DFT results

PBEsol + dilute-defect thermodynamics run on Ru2Si (space group Pnma), 0.2 at.% excess Si (remark: the same calculation in r2SCAN missed its lab check on diffusion in compounds) finished: effective diffusion activation energy along [100] at 300 °C, Ru vacancy mechanism, sum of formation and migration energies = 3.26 eV, effective diffusion activation energy along [100] at 300 °C, Si vacancy mechanism, sum of formation and migration energies = 5.92 eV